DFT results

At the PBEsol on HSE06 geometries level, Ni on Al's site in wurtzite AlN [P63mc] (charge -1, spin 1, about Cs symmetry, nucleus: Al with 4 N at 1.83 to 1.91 Å, 3.13 Å from the atom with the most spin, mean of 2 alike) (remark: the isotropic part lacks core polarization) shows a ²⁷Al Fermi contact coupling A_iso of -2.13 MHz and an axial part b of the aluminum-27 hyperfine interaction (A∥ = A_iso + 2b) of 0.64 MHz. According to PBEsol on HSE06 geometries, C on O's site next to Cl on O's site in alpha-Al2O3 [R-3c] (charge 0, spin 1/2, about C1 symmetry, nucleus: Al with 5 O at 1.84 to 2.22 Å and 1 C at 1.97 Å, 1.97 Å from the atom with the most spin) (remark: the isotropic part lacks core polarization) has a ²⁷Al Fermi contact coupling A_iso of 29.7 MHz and an axial part b of the aluminum-27 hyperfine interaction (A∥ = A_iso + 2b) of 4.12 MHz.